First-principles data

| compound | space group | theory | remark | hole conductivity effective mass (directional harmonic mean) [m_e] |
|---|---|---|---|---|
| InBiF4 | Cmmm | r2SCAN | doubtful | 0.943 |
| YAlO3 | #74 | PBEsol | - | 0.996 |